Computed values

| Formula | Space group | System | Method | Result |
|---|---|---|---|---|
| In3Ga4P6As | R3m | - | DFT-HSE06 | unit cell dimension a 4.015 Å; length of lattice vector c 69.12 Å; density ρ 4.563 g cm⁻³; average nearest-neighbor distance 2.424 Å; minimum first-shell coordination distance d_min of Ga 2.361 Å; longest Ga bond length in the first coordination shell 2.460 Å |
| W2S2SeTe | P3m1 | -3% biaxial strain in the (0001) plane | GW (G0W0@LDA) | calculated VBM–CBM gap 1.32 eV |